{"compound": "cubic NiAl", "space_group": "Pm-3m", "system": "Ag diffusing by the vacancy mechanism, substitutional on the Al site, paired with an Al vacancy, chemical potentials limited by the elemental phases or spontaneous vacancy formation, competing compounds neglected", "method": "PBEsol on r²SCAN geometries", "remark": "the same calculation in r2SCAN missed its lab check; diffusion in real samples may be far faster", "Q with thermal equilibrium vacancies (Ni-rich limit) [eV]": 3.01, "Q with thermal equilibrium vacancies (Al-rich limit) [eV]": 4.13}
{"compound": "tetragonal TiAl3", "space_group": "I4/mmm", "system": "Cu diffusing by the vacancy mechanism, substitutional on the Al site, paired with an Al vacancy, chemical potentials limited by the elemental phases or spontaneous vacancy formation, competing compounds neglected", "method": "optB86b-vdW on r²SCAN geometries", "remark": "the same calculation in r2SCAN missed its lab check; diffusion in real samples may be far faster", "Q with thermal equilibrium vacancies (Ti-rich limit) [eV]": 2.91, "Q with thermal equilibrium vacancies (Al-rich limit) [eV]": 3.45}